Computed values

Formula & Theory & Remark & E_a along [1-20], with any defect formation energy included [eV] & Activation energy difference relative to bulk diffusion, along the easiest direction [eV] & Segregation-corrected activation energy difference, Q_gb + E_seg − Q_bulk (easiest direction) [eV] \\
\hline
Nb diffusion within the Σ5 symmetric tilt grain boundary with (210) boundary plane and [001] tilt axis in fcc Ir & GGA-PBEsol & the same calculation in r2SCAN missed its lab check; may depend on the cell's width & 3.33 & -1.51 & -1.78 \\